Compound; Space group; System; Theory; Remark; Result
Pb8Te7Se; Fmm2; -; PET-OMAD-S (machine-learned potential); -; volume 33.3 Å³/atom
Li2RuBr6; P-31m; -; OFR2; -; net moment 0.22 μB/atom
CoAu3Al6; P3m1; neutral antisite Co on the Au sublattice (Co_Au) (next to 7 Al), 40-atom cell; HSE06; -; density of states within about 0.4 eV of the Fermi level 0.174 states/eV per atom
CdZnSSe(100); Pmn2_1; 4.0 Å film; HSE06; -; "mean distance to the nearest neighbour 2.345 Å; distance between the film's outermost nuclei 2.373 Å; shortest distance between two atoms 2.265 Å"
zinc metagermanate ilmenite(10-11); -; 16.5 Å film; r2SCAN+D3(BJ); -; surface energy 1.80 J/m2
CrPO4F; C2/c; Cl substituting for O (Cl_O) (site 1 of 2), 1 in 16; HSE06; -; "calculated widest gap near the Fermi level 1.905 eV; calculated gap between filled and empty levels 0.000 eV; net spin moment of the cell 9 μB; largest spin moment on one atom 2.438 μB"
Ge5Si11; P3m1; neutral Si vacancy (V_Si) (site 7 of 11), 64-atom cell; HSE06; doubtful: the cell, or its vacuum, may be too small for this result; "calculated widest gap near the Fermi level 0.728 eV; calculated gap between filled and empty levels 0.728 eV"
Cu2CoTi3S8; R-3m; P substituting for S (next to 1 Cu and 3 Ti), 1 in 16; r2SCAN+rVV10; doubtful: it includes the strain energy of another functional's geometry; substitution energy 1.72 eV
TiVMoCo; P4mm; Cu substituting for Co (Cu_Co), 1 in 8; HSEsol; -; density of states within about 0.4 eV of the Fermi level 0.514 states/eV per atom
thallium triiodide (TlI3); Pnma; (010) slab, 12.4 Å film; HSE12s; -; ionization energy 6.70 eV
Rb2CuBr3; Pnma; -; r2SCAN; -; "lattice constant a 13.17 Å; lattice constant b 4.401 Å; lattice constant c 13.65 Å"
Zr2TiN(010); Immm; 4.1 Å film; PBEsol; -; surface energy 1.91 J/m2